First-principles data

| Compound | Space group | System | Method | Remark | Result |
|---|---|---|---|---|---|
| CuInP2Se6 | P-31c | sheet, 1 layer | PBE+D3(BJ) | - | average nearest-neighbor distance 2.314 angstrom; out-of-plane distance between the outermost atoms 3.424 angstrom; unit cell dimension a 6.358 angstrom |
| (100) CoPtGeSi surface | P2<sub>1</sub>, No. 4 | 14.4 Å thick film | PBE | - | average nearest-neighbor distance 2.378 angstrom; film thickness (nucleus to nucleus) 12.88 angstrom; shortest interatomic contact 2.311 angstrom |
| (110) CsCl-type YAu surface | - | 7.6 Å thick film | PBE | - | average nearest-neighbor distance 3.039 angstrom; film thickness (nucleus to nucleus) 5.061 angstrom; shortest interatomic contact 2.972 angstrom |
| (010) orthorhombic NiGe surface | - | 3.4 Å thick film | LDA | - | average nearest-neighbor distance 2.326 angstrom; film thickness (nucleus to nucleus) 2.567 angstrom; shortest interatomic contact 2.326 angstrom |
| chromium nitride (CrN) | P-6m2, No. 187 | (11-20) surface, 5.3 Å thick film | PBEsol | doubtful | average nearest-neighbor distance 1.911 angstrom; film thickness (nucleus to nucleus) 3.906 angstrom; shortest interatomic contact 1.872 angstrom |
| SrCa4S5 | R-3m | (11-20) surface, 6.1 Å film | PBEsol | - | average nearest-neighbor distance 2.785 angstrom; film thickness (nucleus to nucleus) 4.110 angstrom; shortest interatomic contact 2.722 angstrom |
| hafnium molybdenum arsenide (HfMoAs<sub>4</sub>) | Cm, No. 8 | (010) surface, 8.4 Å thick film | PBEsol | - | average nearest-neighbor distance 2.544 angstrom; film thickness (nucleus to nucleus) 7.024 angstrom; shortest interatomic contact 2.439 angstrom |
| WSSe | R3m, No. 160 | atomically thin sheet, layer count 4 | PBE+D3(BJ) | - | average nearest-neighbor distance 2.453 angstrom; out-of-plane distance between the outermost atoms 22.05 angstrom; average spacing between adjacent layers 6.263 angstrom |